We ran SevenNet-0 (machine-learned potential) on TaPd (space group #166) and found that its volume is 17 Å³ per atom.
We ran SOGGA11 on MnNi2As (space group #123) and found that its density of states within about 0.4 eV of the Fermi level is 0.781 states/eV per atom and its largest spin moment on one atom is 2.996 μB.